Simulation summary

* Ti(OiPr)4 adsorbed on bare β-Si3N4(0001), non-dissociative adsorption, θ = 0.67 nm⁻²: r2SCAN+rVV10 (remark: not checked against measurements; the surface is metastable, as it has a lower form) ΔE_ads (negative means binding) -6.26 eV
* HCOOH* → HCO* + OH* on CH3-precovered Ru(0001) (5.9 CH3/nm²), simulation cell of 1.02 nm² in the surface plane: RPBE//rev-vdW-DF2 reaction barrier measured from the adsorbed reactant 0.59 eV, transition-state destabilisation relative to the clean surface, both energies referenced to the gas (positive = less stable) 0.24 eV
* PtAl2 (Fm-3m), free-standing 1.15 nm diameter [100] nanowire, 36 atoms per repeat, as Al24Pt12: RPBE on rescaled r2SCAN geometries (remark: not checked against measurements; partly reconstructed from the ideal cut) E − E_bulk per atom at 0 K 0.508 eV per atom, excess energy normalized by the nominal surface area at 0 K 1.34 J/m^2
* reaction Ni(CH2CHCH2)(Cp)* → Ni(Cp)* + CH2CHCH2* on Al/Ni-terminated NiAl(110) precovered with 10.7 H per nm², simulation cell of 0.94 nm² in the surface plane: r2SCAN+rVV10//rev-vdW-DF2 (remark: the same calculation in rev-vdW-DF2 missed its lab check on clean surfaces' barriers; DFT didn't follow the whole path) reaction barrier measured from the adsorbed reactant 0.86 eV, E_a,app (from the gas-phase reactant) 0.25 eV
* monoclinic ZrO2 (P21/c), Nb on Zr's site, charge 0, spin 1/2, about C1 symmetry: HSE06 net spin magnetization summed over all Nb sites 0.77 electrons, net spin magnetization summed over all O sites 0.18 electrons, net spin magnetization summed over all Zr sites 0.04 electrons
* clean GaAs(110), surface Ga atom (bonded to 3 As, and to O of the adsorbate; 0.5 Å below the adsorbate-free surface's top heavy atom; one of 2 alike) beside intact adsorbed Si(OEt)4, coverage 0.74 × 10¹⁴ cm⁻²: r2SCAN on r2SCAN+rVV10 geometries atoms-in-molecules (AIM) charge on Ga in the ground state 0.83 e, Q_Bader of Ga (final state, incl. core-hole charge) 0.79 e
* α-cristobalite SiO2(101) with 4.9 single silanols per nm², reaction O-SiH2(NEt2)* + H2 → O-SiH3* + HNEt2 (co-reactant's ligand exchange; following O-H* + SiH2(NEt2)2 → O-SiH2(NEt2)* + HNEt2; the grafted Si is bonded to one O of the surface), 1.63 nm² cell: transition-state theory on rev-vdW-DF2//r2SCAN+rVV10 (remark: r2SCAN+rVV10 missed its lab check on barriers; a lower path may exist) log10 of the reaction rate per free site (s⁻¹) from the gas phase at 1 Torr and 100 °C -21.3, log10 of the reaction rate per free site (s⁻¹) from the gas phase at 1 Torr and 200 °C -16.0, log10 of the reaction rate per free site (s⁻¹) from the gas phase at 1 Torr and 300 °C -12.5, log10 of the reaction rate per free site (s⁻¹) from the gas phase at 1 Torr and 400 °C -10.1
* clean Mo(110) surface, band of the symmetric C-H stretch of CH3 bonded to O (one mode per cell) at the reacting site before the step OMe* + H* → MeOH (earlier: MeOH dissociates at a bond to H), lateral cell size 1.1 nm²: PBEsol d_avg of the bonds involved in the stretching mode 1.103 angstrom